Simulation summary

- bare Mo(110) substrate, ordered monolayer of the carboxylic acid C7H6O2 (R-COOH → RCOO* + ½ H2, R = phenyl), areal density 3.58 nm⁻², 1-molecule supercell: optB88-vdW on rev-vdW-DF2 geometries (remark: not checked against measurements; a carboxylate has bent over, and binds through its carbon too) reaction energy per molecule (from the uncoated surface and the gas, negative if favourable) -2.76 eV
- a-InGaZnO4, surface OH number density = 6.9 per nm², etch step *Ga + *OH + HF(g) + H2O(g) → *Ga-F + H2O(g) + H2O(g) (HF turning OH into H2O, with H2O as the proton's relay, with its F going to Ga), surface unit cell of 1.16 nm²: HSE06-D3(BJ)//r²SCAN+rVV10 (remark: not checked against measurements; no saddle was found; one patch of a glass that a learned potential made; the barrier from the intact adsorbed state is unknown; the surface is metastable, as it has a lower form) overall barrier (largest rise from any state to a later one, desorption included) 1.21 eV
- the reaction CH3NH* → CH3N* + H* on N-terminated ε-TaN(10-11): optB88-vdW//rev-vdW-DF2 (remark: not checked against measurements) reaction energy (each species adsorbed separately) -0.74 eV
- single In adatom on a free-standing pristine GaSe monolayer: rev-vdW-DF2 on r²SCAN+rVV10 geometries (remark: the same calculation in r2SCAN+rVV10 missed its lab check) binding energy (at its deepest site, against the free atom, positive if bound) 0.94 eV, energy relative to the free atom (at the transition state for passing through) 1.43 eV
- T-phase (P42/nmc) HfO2 (001) film with 6 layers of metal ions and vacuum on both sides, clean (1×2) slab, indexed to a 3.6 Å × 3.6 Å × 5.2 Å cell: r²SCAN+rVV10 (remark: this method missed its lab check; it may have no barrier to the lower form; only metastable) change from the bulk in the spacing between cation layers 1 and 2 (counted from the surface, mean of both faces) 1.8 %, change from the bulk in the spacing between cation layers 2 and 3 (counted from the surface, mean of both faces) 1.0 %, change from the bulk in the spacing between cation layers 3 and 4 (counted from the surface, mean of both faces) 0.7 %
- the reaction SiH3Cl* → SiH2Cl* + H* on Si-terminated CoSi2(111) precovered with 16.1 Si per nm², 1.12 nm² cell: harmonic transition-state theory on optB88-vdW//rev-vdW-DF2 (remark: the same calculation in rev-vdW-DF2 missed its lab check on clean surfaces' barriers; DFT didn't follow the whole path) log10 of the forward rate constant in s⁻¹ (200 °C) 5.5, log10 of the forward rate constant in s⁻¹ (300 °C) 6.6, log10 of the forward rate constant in s⁻¹ (400 °C) 7.3, log10 of the backward rate constant in s⁻¹ (300 °C, per site at unit coverages) 0.2, log10 of the reaction probability per collision from the gas (300 °C) -5.5
- Si-terminated PtSi(011) slab (axes b < a < c) carrying adsorbed BC: r²SCAN+rVV10//rev-vdW-DF2 (remark: the same calculation in rev-vdW-DF2 missed its lab check; the surface itself rearranges) formation energy (against BH3(g), CH4(g) and H2(g)) 2.52 eV
- antipolar orthorhombic (Pbca) HfO2 with W on 6.25% of the cation sites and compensating vacancies on 3.12% of the cation sites, stress-free, one quasi-random Hf29W2O64 cell: r2SCAN (remark: not checked against measurements) shortest edge of the pseudocubic cell 4.990 Å, middle edge of the pseudocubic cell 5.056 Å, longest edge of the pseudocubic cell 5.216 Å
- reactant complex of the gas-phase ligand exchange Ru(EtCp)(dmpd) + Al(CH3)3 → Ru(dmpd)(CH3) + Al(EtCp)(CH3)2, singlet; dmpd: 2,4-dimethylpentadienyl: ωB97X-D3(BJ) Al-C distance (bond that the reaction forms) 2.95 Å, Al-C Mayer bond order (bond that the reaction forms) 0.00
- HfZrO4 (space group Pc), Rh on Hf's site, an ordered alloy, in its lowest form at each charge: DD-r²SCAN (remark: not checked against measurements) relaxation volume (charge +1, Fermi level at the valence band top) 0.6 Å³, relaxation volume (charge +1, Fermi level at the conduction band bottom) 2.7 Å³
- polar Pca2₁ phase of ZrO2 with 3.12 cat.% Sc and 3.12 cat.% V, relaxed lattice parameters and positions (zero stress), one Zr30ScVO64 SQS, no configurational averaging: LDA (remark: not checked against measurements) calculated band gap (counting any defect levels) 1.67 eV
- non-crystalline Al2O3 with 7.2 surface OH groups per square nanometer, reaction [C6H6N]* + Mo(CO)6 → [C6H6N]Mo(CO)5* + CO at a full inhibitor layer of aniline (bound by aniline + OH* → C6H6N* + H2O; 4.5 per nm²), cell footprint 1.11 nm², gas pressure set to 10 Pa: transition-state theory on rev-vdW-DF2//r²SCAN+rVV10 (remark: not checked against measurements; from a constrained structure, not a true saddle; one patch of a glass that a learned potential made; the final products' energy is unknown; the slab has a lower form; with estimated vibrations) log10 of the net rate per site in s⁻¹, ignoring competing reactions (150 °C) -71.3, log10 of the net rate per site in s⁻¹, ignoring competing reactions (250 °C) -57.8, log10 of the net rate per site in s⁻¹, ignoring competing reactions (350 °C) -48.5
- bare Ru(0001), reaction Ru(EtCp)(dmpd) → C14H19Ru* + H* (by C-H scission; Ru(EtCp)(dmpd) = (2,4-dimethylpentadienyl)(ethylcyclopentadienyl)ruthenium) at a full inhibitor layer of (dimethylamino)trimethylsilane (bound by SiMe3(NMe2) → SiC5H14N* + ½ H2; 1.9 per nm²), 1.57 nm² cell: r²SCAN+rVV10 (remark: the inhibitors move aside, over an unknown barrier) Bader charge of the reacting Ru atom at the transition state 0.09 e, Bader charge of the reacting C atom at the transition state -0.14 e, Bader charge of the reacting H atom at the transition state -0.07 e
- reaction of adsorbed RhCl(PF3)2 with adsorbed Al(CH3)2 to form adsorbed Al(CH3)2Cl and Rh(PF3)2 on Rh(211): RPBE//rev-vdW-DF2 (remark: this method puts whole depositions too far uphill; a bond is so stretched that an adsorbate may be little more than its pieces) reaction energy (each species adsorbed separately) -0.58 eV
- gaseous TiCl3(OAc), name: (acetato)trichlorotitanium: ωB97M-V//ωB97X-D3(BJ) (remark: not checked against measurements) vertical ionization energy 11.16 eV, adiabatic ionization energy 10.22 eV, vertical electron affinity 2.32 eV, adiabatic electron affinity 2.90 eV, anion vertical detachment energy 3.38 eV
- dimerized silicon (100)-(2×1) whose dimers each carry one hydrogen atom and one NH2 group, the latter always on the same side of the row, reaction N-H* + Zr(NMe2)4 → N-Zr(NMe2)3* + HNMe2 (first ligand exchange), 1.18 nm² surface cell: HSE06-D3(BJ)//r²SCAN+rVV10 with a ωB97M-V cluster correction (remark: r2SCAN+rVV10 missed its lab check on barriers) activation barrier (from the adsorbed state) 0.56 eV, transition-state energy (relative to the separated reactants) -0.52 eV, reverse barrier (from the adsorbed products) 0.89 eV, overall barrier (largest rise from any state to a later one, desorption included) 0.70 eV
- amorphous SiO2 dried to 1.4 free OH per nm², with strained Si atoms exposed, reaction B2H6 → B2H5* + H* (in which further bonds part too, opening one of the surface's Si-O bonds), 1.45 nm² surface unit cell: HSE06-D3(BJ)//r²SCAN+rVV10 (remark: not checked against measurements; one patch of a glass that a learned potential made; other bonds change too; the slab has a lower form) reaction energy (from the separated reactants to the adsorbed products) -1.70 eV
- a-GaZnO (Ga:Zn = 2:1), O atom (bonded to 3 Ga and 1 Zn; to 2 Ga and 1 Zn without the defect; 2.88 Å from the defect) at an O vacancy holding one H (charge +1; as H on metal; the missing O was bonded to 2 Ga and 1 Zn; nearest metals Ga at 1.8 Å, Zn at 2.0 Å, Ga at 2.5 Å, Zn at 3.1 Å and Ga at 3.3 Å): HSE06 on r²SCAN geometries (remark: such values missed their lab check; a learned potential made the glass) quadrupole coupling C_Q of ¹⁷O -2.46 MHz
- Li2AgSn2 (space group I41/amd), crystal structure from r2SCAN: r²SCAN with spin–orbit coupling product ρλ of resistivity and mean free path (constant mean free path, along a) 20.5 ×10⁻¹⁶ Ω m², product ρλ of resistivity and mean free path (constant mean free path, along c) 30.9 ×10⁻¹⁶ Ω m², product ρλ of resistivity and mean free path (constant mean free path, from the conductivity's mean over directions) 23.1 ×10⁻¹⁶ Ω m²
- single Cu adatom at an Sn-substituted B-type step of Cu(111), with every second edge atom replaced by Sn: PBEsol (remark: the adatom is metastable, as it's lower once it enters or rearranges the surface; the added element's arrangement is assumed) energy at the step's foot relative to the terrace -0.587 eV
- substitutional P on the Se site in freestanding 1T-HfSe2 monolayer: r²SCAN+rVV10 (remark: a shallow level, mostly set by the cell's size; depends on the cell's size; one charge is never the lowest in HSE06 (negative U); such values missed their lab check) transition level above valence band (0/-1) 0.20 eV, transition level below conduction band (0/-1) 0.75 eV, transition level relative to the vacuum level (0/-1) -5.70 eV
- gaseous trihydrido(trimethylamine)aluminium (AlH3(NMe3)), C atom (bonded to 3 H and N; one of 3 alike), isolated molecule: HSE06 ΔSCF on r²SCAN+rVV10 geometries (remark: its lab check passed, but lacked some of these elements) core-level C 1s binding energy (from the vacuum level, calibrated to one measured line) 292.15 eV, core-level C 1s binding-energy shift (relative to C bonded to 4 H in gaseous CH4) 1.31 eV
- amorphous In-Ga-Zn oxide (In:Ga:Zn = 4:2:3), In atom (with a share of the trapped electrons; neighbours O at 2.04, 2.13, 2.21 and 2.25 Å; nearest metal In at 2.81 Å; 2.24 Å from the defect) at an O vacancy (charge 0; the missing O was bonded to 4 In; nearest metals In at 2.2 Å, In at 2.2 Å, In at 2.4 Å, In at 2.4 Å and In at 3.1 Å): r2SCAN (remark: not checked against measurements; a learned potential made the glass; with the core hole its sign may differ) initial-state In 1s binding-energy shift (relative to its element's mean in the defect-free film) 0.25 eV, initial-state In 1s binding-energy shift (relative to the same atom without the defect) 0.49 eV
- wurtzite-type Al0.67Sc0.33N substituted with beryllium on 6.25% of the cation sites and compensating nitrogen vacancies on 2.08% of the nitrogen sites, relaxed lattice parameters and positions (zero stress), one Al29Sc16Be3N47 SQS, no configurational averaging: PBEsol longitudinal sound speed along c at open circuit 8.41 km/s
- Kr–W pair (neutral atoms, isolated), lowest state found, head-on (180° c.m. scattering), c.m. energies: scalar-relativistic PBE0 (remark: not checked against measurements; lacks spin-orbit coupling, which matters here) distance of closest approach (at 1 eV) 2.417 Å, distance of closest approach (at 3 eV) 2.099 Å, distance of closest approach (at 10 eV) 1.765 Å, distance of closest approach (at 30 eV) 1.489 Å, distance of closest approach (at 100 eV) 1.187 Å
- rutile TiO2 with 2 Ga for Ti and 1 O vacancy in 8 formula units, lowest arrangement found, (110) film clamped to the lattice of RuO2, space group P1: r²SCAN+rVV10 (remark: not checked against measurements; for one orientation of the dopants) effective coordination number of Ti 5.5, largest displacement of Ti from its ideal site 0.34 Å, largest displacement of O from its ideal site 0.26 Å
- anatase TiO2 with 2 Bi for Ti and 1 O vacancy in 12 formula units, lowest arrangement found, stress-free, space group P1, the ideal anatase cell's axes a ≤ b, single domain at 0 K and fixed strain: PBEsol (remark: the same calculation in r2SCAN+rVV10 missed its lab check; the anatase cell is partly reconstructed) permittivity between fields of ±1 MV/cm (along b) 29.7, polarization induced by 1 MV/cm (along b, in the stiffer sense) 2.52 μC/cm², energy density stored at 1 MV/cm (along b, in the stiffer sense) 1.25 J/cm³, polarization induced by 1 MV/cm (along b, in the softer sense) 2.57 μC/cm², energy density stored at 1 MV/cm (along b, in the softer sense) 1.29 J/cm³
- an O vacancy with added 2 H near the interface of amorphous HfO2 on amorphous In3GaZn2O8, 6.4 Å into the amorphous In3GaZn2O8 from interface 1: r2SCAN (remark: one site in one model; shallow levels aren't counted; the passivant doesn't stay bonded at the defect) stable charge across the gap of amorphous In3GaZn2O8 4 e
- C solute at the Σ5(210)[001] STGB in bcc Nb, one solute per 0.98 nm² of boundary area: PBEsol (remark: only its sign in r2SCAN was checked against measurements) Rice-Wang change in the work of separation per solute atom (negative if embrittling) (solute at its most stable site on either fracture surface) 0.58 eV
- Mo3Al (space group Pm-3n), free-standing (111) slab, 0.75 nm thick,, thickness 11 atomic layers, two Al-terminated surfaces, T = 300 K, I ∥ [10-1]: RPBE on rescaled r²SCAN geometries (remark: not checked against measurements) ballistic conductance per width 2.20 G₀/nm, ballistic conductance per cross-sectional area 0.225 ×10¹⁵ S/m², ratio to the bulk's ballistic conductance per area 0.460, ratio to the bulk's conductivity (at the same constant relaxation time) 0.114
- amorphous In-Zn oxide (In:Zn = 1:1), Zn atom (bonded to 4 O at 1.90 to 2.01 Å), defect-free, quenched sample 3: r²SCAN with semicore states (remark: such values missed their lab check; a learned potential made the glass) quadrupole coupling C_Q of ⁶⁷Zn -17.0 MHz
- clean TiN(100) surface, surface Ti atom (bonded to 5 N, and to O of the adsorbate; level with the adsorbate-free surface's top heavy atom; one of 2 alike) beside reacted HCOOH (split into CHO2 (on Ti) and H (on N)), surface coverage 0.86 nm⁻²: PBEsol ΔSCF on r²SCAN+rVV10 geometries (remark: its lab check passed, but had no case like this; other products may be lower) core-level Ti 2p3/2 binding-energy shift (relative to the substrate's own line) 0.20 eV